Computed values

Crystal; Space group; System; Method; Remark; Result
low quartz (SiO₂); -; Al_Si-S_O, defect charge +3, C1 point symmetry; HSE06 at r2SCAN's lattice; the structure may be metastable in r2SCAN; bond length S-O (the shortest at the defect) 1.567 Å
wurtzite ZnO; P63mc; S on O's site next to a vacancy of Zn, charge 0, Cs symmetry; RPBE at r2SCAN's lattice; -; bond length S-O (at the defect) 1.769 Å